Calculated properties

Crystal & Symmetry & Functional & Result \\
\hline
NH$_4$Cd$_2$ClF$_4$ & Pnma, No. 62 & r2SCAN+rVV10 & calculated density 4.35 g/cm3; formation energy ΔE$_{cp}$ relative to the most competing phases 16 meV atom⁻¹; cohesive energy 3.41 eV/atom \\
WIn$_2$O$_4$ & P2$_1$2$_1$2$_1$, No. 19 & r2SCAN+rVV10 & calculated density 6.09 g/cm3; formation energy ΔE$_{cp}$ relative to the most competing phases 141 meV atom⁻¹; cohesive energy 5.27 eV/atom \\
Ta$_8$SeS & C2/m, No. 12 & r2SCAN meta-GGA & calculated density 14.27 g/cm3; formation energy ΔE$_{cp}$ relative to the most competing phases 102 meV atom⁻¹; cohesive energy 7.20 eV/atom; electronic DOS g(E$_F$) 0.69 per eV per atom \\
TcIn$_{14}$MgO$_{24}$ & P1, No. 1 & r2SCAN meta-GGA & calculated density 6.82 g/cm3; formation energy ΔE$_{cp}$ relative to the most competing phases 14 meV atom⁻¹; cohesive energy 4.62 eV/atom \\
Ti$_9$Ca$_{10}$H$_4$O$_{26}$ & Pm, No. 6 & r2SCAN+U & calculated density 3.69 g/cm3; formation energy ΔE$_{cp}$ relative to the most competing phases 39 meV atom⁻¹ \\
Ni3SbAs & Pnma & r2SCAN meta-GGA & calculated density 8.74 g/cm3; formation energy ΔE$_{cp}$ relative to the most competing phases 69 meV atom⁻¹; cohesive energy 4.06 eV/atom; electronic DOS g(E$_F$) 0.52 per eV per atom \\
W$_{35}$C$_{37}$ & P$\bar{6}$m2, No. 187 & r2SCAN meta-GGA & calculated density 15.27 g/cm3; formation energy ΔE$_{cp}$ relative to the most competing phases 63 meV atom⁻¹; cohesive energy 7.90 eV/atom; electronic DOS g(E$_F$) 0.21 per eV per atom \\
PtNi$_4$Hf & F$\bar{4}$3m, No. 216 & r2SCAN meta-GGA & calculated density 13.40 g/cm3; formation energy ΔE$_{cp}$ relative to the most competing phases -20 meV atom⁻¹; cohesive energy 5.63 eV/atom; electronic DOS g(E$_F$) 0.63 per eV per atom \\